| Formula | System | Method | Remark | Result |
|---|---|---|---|---|
| a-InZnO (In:Zn = 2:1) | O atom (bonded to 3 In and 2 Zn; 3.07 Å from the defect) at an O vacancy (charge +2; the missing O was bonded to 4 In and 1 Zn; nearest metals In at 2.3 Å, In at 2.3 Å, Zn at 2.4 Å, In at 2.4 Å and In at 2.5 Å) | r2SCAN | such values missed their lab check; a learned potential made the glass | ¹⁷O C_Q -1.66 MHz; η (EFG) 0.77 |
| adsorbate-free Mo(110) | band of the bend of CH bonded to two C and two Mo (mixed with the bend of CH bonded to two C and Mo; the 4th highest in wavenumber of 5 such; 2 modes per cell) at the reacting site after the step C5H5* → C5H4* + H* (earlier: Cp is adsorbed alone), 1.1 nm² per periodic cell | r2SCAN+rVV10 | such values missed their lab check in r2SCAN+rVV10; the product may have lower forms | intensity-weighted mean harmonic frequency 901 cm^-1 |
| aqueous [Ce(C6H12NO4)(H2O)4]²⁺ | distorted dodecahedral, doublet, ligand bound by 2 alcohol OH, 1 amine N and 1 carboxyl O, protonated at coordinated alcohol O ×2; ligand, in any protonation state: bicinate | B3LYP-D4/C-PCM with no outer waters | - | r(Ce–O_carboxyl) 2.372 Å; shortest bond length from Ce to the ligand's alcohol OH 2.557 Å; longest bond length from Ce to the ligand's alcohol OH 2.591 Å; Ce-N(amino) bond length 2.787 Å; shortest Ce–O(aqua) bond length 2.559 Å; d_max(Ce–OH2) 2.624 Å |
| zircon-type hafnium silicate | nearest-neighbor Al_{Si}–V_{O} pair, charge 0, spin 1/2, about Cs symmetry, nucleus: O with 1 Al at 1.72 Å and 2 Hf at 2.04 to 2.20 Å, 1.72 Å from the atom with the most spin, mean of 2 alike | r2SCAN on HSE06 geometries | in a test radical the isotropic part was over 25% off the all-electron value | ¹⁷O A_iso -15.5 MHz; anisotropic part b of the ¹⁷O hyperfine interaction (A∥ = a_iso + 2b) -3.96 MHz |